{"formula": "substrate-free Hf0.5Zr0.5O2 film 6 cation layers thick, cut parallel to the (101) plane of the tetragonal P42/nmc crystal", "case": "indexed on a 3.6 × 3.6 × 5.2 Å cell, Hf and Zr in alternate planes, bare, doped with 1 Ge for Hf per 45 Å² cell, dopants in the second cation layer", "xc": "r2SCAN+rVV10", "remark": "this method missed its lab check", "segregation energy from the film's middle (negative if favorable) [eV per Ge]": 0.032}
{"formula": "substrate-free ZrO2 film 6 cation layers thick, cut parallel to the (101) plane of the tetragonal P42/nmc crystal", "case": "indexed on a 3.6 × 3.6 × 5.2 Å cell, bare, doped with 1 Ge for Zr per 45 Å² cell, dopants in the outermost cation layer", "xc": "LDA on r2SCAN+rVV10 geometries", "remark": "the same calculation in r2SCAN+rVV10 missed its lab check", "segregation energy from the film's middle (negative if favorable) [eV per Ge]": 0.011}